DFT results

## WAs2O7 (P2_1/c), +2.4% biaxial strain in the (010) plane
DFT (LDA) results
remark: doubtful
hole conductivity effective mass (directional harmonic mean): 3.049 mₑ

## Re2Se3Te (Pmn21)
DFT (LDA) results
remark: doubtful: it includes the strain energy of another functional's geometry
formation energy per atom: 0.07 eV per atom

## Ag6S2HCl (C2)
PET-OMat-S (machine-learned potential) results
remark: without LO-TO splitting
top zone-centre optical mode: 1196 cm-1

## orthorhombic Ca2Si (Pnma), +3.6% shear strain between [100] and [010]
PET-OMAD-S (machine-learned potential) results
E_strain: 3.745 meV/atom
shearing stress (τ): 1.266 GPa